| Formula | Case | Functional | Remark | Result |
|---|---|---|---|---|
| aluminum substituting for ruthenium at the Σ7 (321)[-111] symmetric tilt grain boundary in CsCl-type RuAl | substituting on the most compressed Ru site, one antisite atom per 1.00 nm² | r²SCAN | not checked against measurements | segregation energy E_seg (zero: solute substituting in bulk RuAl, negative: bound) -0.60 eV |
| amorphous oxide with a metal composition of In:Ga:Zn = 1:3:2 | O atom (bonded to 2 Ga and 1 Zn; 3.00 Å from the defect) at interstitial H (charge -1; as H on metal; nearest metals Ga at 1.5 Å, Zn at 2.5 Å, In at 2.5 Å, Ga at 3.0 Å and Zn at 3.4 Å) | LAK on r2SCAN geometries | such values missed their lab check; a learned potential made the glass; usually not the lowest form at this charge | nuclear quadrupole coupling constant C_Q of ¹⁷O 4.42 MHz |
| InGaZnO4 with an amorphous structure | O atom (bonded to 2 In and 1 Zn; 3.13 Å from the defect) at an O vacancy holding one H (charge -1; as H on metal; the missing O was bonded to 1 Ga and 3 Zn; nearest metals Zn at 1.8 Å, Zn at 1.9 Å, Zn at 2.0 Å, Ga at 3.0 Å and In at 3.3 Å) | HSE06 on r2SCAN geometries | such values missed their lab check; a learned potential made the glass; it may ionize in a larger cell; metals trap two of the electrons, and in HSE06 such forms are almost never as stable as charge +1 | nuclear quadrupole coupling constant C_Q of ¹⁷O 4.51 MHz |
| a-InZnO (In:Zn = 1:2) | In atom (neighbours O at 2.09, 2.14, 2.21, 2.22, 2.23 and 2.33 Å; nearest metal Zn at 3.05 Å; 3.71 Å from the defect) at interstitial H (charge 0; as H on metal; nearest metals Zn at 1.7 Å, In at 2.2 Å, Zn at 2.3 Å, Zn at 2.7 Å and In at 3.2 Å) | HSE06 on r2SCAN geometries | a learned potential made the glass; the structure isn't a minimum in HSE06; this method's Ga and In couplings were 30 to 70% too small in two measured radicals; the isotropic part lacks core polarization; this form is never the stable one in HSE06 | isotropic hyperfine interaction with the indium-115 nucleus -34.6 MHz; principal hyperfine parameter A_ii of ¹¹⁵In (smallest in magnitude) -34.1 MHz; ¹¹⁵In A-tensor principal value (middle by absolute value) -34.7 MHz; largest-magnitude eigenvalue of the In-115 hyperfine matrix -34.9 MHz |